Calculated properties

formula & symmetry & system & method & D(E) averaged from about 0.4 eV below to about 0.4 eV above E$_{F}$ [states/eV per atom] \\
\hline
TiNb$_{2}$N$_{3}$ & C2/m & -3.6% biaxial strain in the (001) plane, other dimensions held & r2SCAN+D3(BJ) & 0.381 \\